rVV10 run on C4Br4S3 (P-1), +0.75% biaxial strain in the (010) plane finished: E_strain = 0.160 meV per atom, average in-plane normal stress (+ tensile, − compressive) = 0.153 GPa
SevenNet-l3i5 (machine-learned potential) run on Ag3Au2Y3 (P-62m), uniaxial strain ∥ [11-20]: +3%, transverse dimensions constant finished: E_strain = 6.432 meV per atom, uniaxial stress (+ tensile, − compressive) = 2.834 GPa
PET-OMat-S (machine-learned potential) run on wurtzite GeC, biaxially strained by -0.75% in the (0001) plane finished: E_strain = 1.931 meV per atom, average in-plane normal stress (+ tensile, − compressive) = -3.421 GPa
PET-OMAD-S (machine-learned potential) run on V2Re7 (P-3m1), -2.4% biaxial strain in the (0001) plane, other dimensions held finished: E_strain = 39.95 meV per atom, average in-plane normal stress (+ tensile, − compressive) = -19.94 GPa
SevenNet-l3i5 (machine-learned potential) run on Cu2UP2 (P-3m1), biaxially strained by +2.25% in the (10-10) plane finished: E_strain = 8.062 meV per atom, average in-plane normal stress (+ tensile, − compressive) = 3.441 GPa
PET-OMat-S (machine-learned potential) run on TiCo8 (I4/mmm), -0.8% uniaxial strain along [001] finished: E_strain = 0.272 meV per atom, uniaxial stress (+ tensile, − compressive) = -1.009 GPa
DFT (r2SCAN) run on VNbO5 (P4/nmm), uniaxial strain ε = +1% along [001] finished: E_strain = 0.219 meV per atom, uniaxial stress (+ tensile, − compressive) = 0.806 GPa
GFN1-xTB (tight binding) run on Sn2Si5C (I-4), +2.4% biaxial strain in the (001) plane finished: E_strain = 8.678 meV per atom, average in-plane normal stress (+ tensile, − compressive) = 2.803 GPa